At the DFT (r2SCAN) level, BeAl2GeN4 (space group No. 7) shows a net magnetic moment μ of 0.0 μB/atom.
According to DFT (r2SCAN), Li6VO5Cl (space group F-43m) has a ΔH_f of -2.3 eV atom⁻¹.
At the DFT (r2SCAN) level, BaB2C2 (space group No. 127) shows a compression modulus of 127 GPa.
At the r²SCAN+rVV10 level, CdSnAs2 (cadmium tin arsenide) (space group No. 55) shows a V/N of 28 Å³ per atom.
At the hybrid DFT (HSE06) level, ordered BaGe1.5Si0.5 (space group No. 62) shows a theoretical energy gap of 1.1 eV.
At the r²SCAN+rVV10 level, Hf2Si2SbTe (space group P4/nmm) shows a mass per unit volume of 8.80 g/cm^3, a signed distance to the hull of all other phases (positive above) of 13 meV atom⁻¹, a cohesive energy of the solid of 5.40 eV atom⁻¹ and a density of states at the Fermi level of 0.19 per eV per atom.
According to DFT (r2SCAN), PbZr2GeO8 (space group I-42m) has a ΔH_f of -2.5 eV atom⁻¹.
According to DFT (r2SCAN), Ba4Al6O12(O2) (space group No. 160) has a self-trapping energy E_ST of a hole of 1.48 eV, a self-trapped hole (STH) level above E_v of 2.93 eV and an O-site self-trapped hole (STH) level above the valence band edge of 2.93 eV.
According to DFT (r2SCAN), SmMnSi2 (space group Cmcm) has a compression modulus of 89 GPa.
At the DFT (r2SCAN) level, the MgMo6O12 (21-31) surface (space group No. 148) shows a specific surface energy of 1.1 J/m².
At the DFT (PBEsol) level, Ca2AgN (space group Cmcm) shows a ΔH_f of -0.7 eV atom⁻¹.
According to DFT (r2SCAN), Hf32Pb16O (space group No. 121) (spin polarisation off) has a theoretical energy gap of 0.0 eV.